First-principles data

* BaCaO6Ti2 (Amm2, no. 38), (001) in-plane biaxial strain of +2%, no out-of-plane cell relaxation: DFT-PBE directional harmonic mean hole mass ⟨1/m_h*⟩⁻¹ 1.375 m_e, E_strained − E_unstrained 9.810 meV/atom, ⟨σ_∥⟩ (tension positive) 6.287 GPa
* S5Se3W4 (Cm, no. 8), uniaxial ε_[001] = +1%, ε_⊥ = 0: GFN1-xTB (tight binding) m_e* 0.60 m_e